Q: What does optB88-vdW give for the (110) surface of B2 PtAl (Pm-3m) (19.7 Å film)?
A: The workfunction is 4.97 eV.

Task: estimate the HSE result for a slab cut parallel to the (001) plane of HfPdSi (roughly 11 Å in thickness, outermost Si sites occupied by Pb) (remark: doubtful: this k-mesh is coarse for a metal).
Answer: workfunction 4.06 eV

Q: What does GGA-PBE give for the (0001) D019 Ni3Sn surface (6.4 Å thick layer)?
A: The workfunction is 4.69 eV.

Task: estimate the GGA-PBEsol result for the (010) CoNiGeSi surface (Pmc2_1) (11.6 Å thick layer).
Answer: workfunction 4.39 eV

Measurements on the (111) surface of Cu (Fm-3m) find a work function of 4.85 eV ((111) face).
Q: What does GGA-PBE give for the (111) fcc copper surface (6.2 Å thick layer)?
A: The workfunction is 4.73 eV.

Task: estimate the LDA result for the (110) PtNiSi2 surface (P4mm) (4.6 Å thick layer).
Answer: workfunction 5.20 eV

Experiment gives VO2 (P21/c) a work function of 4.81 eV.
Task: estimate the GGA-PBEsol result for the (001) surface plane of VO2 (vanadium dioxide) (Pnma) (12.6 Å thick layer).
Answer: workfunction 4.55 eV

Task: estimate the GGA-PBEsol result for the (100) PtPdSi2 surface (Pmn2_1) (5.3 Å thick layer).
Answer: workfunction 4.75 eV

Measurements on TaN (phase not stated) find a work function of 4.3 eV (film, approximate, gate metal).
Q: What does AM05 give for the (10-10) surface of TaN (P63/mmc) (5.1 Å film)?
A: The workfunction is 3.26 eV.

Task: estimate the r²SCAN result for the (001) eta-AuSn4 surface (Ccce) (13.0 Å thick layer).
Answer: workfunction 4.26 eV

Task: estimate the r²SCAN result for the (100) Ru2Ir surface (Immm) (5.4 Å thick layer).
Answer: workfunction 4.79 eV

Q: What does GGA-PBEsol give for the (010) surface plane of HfGe2 (hafnium digermanide) (Cmcm) (14.7 Å thick layer)?
A: The workfunction is 4.29 eV.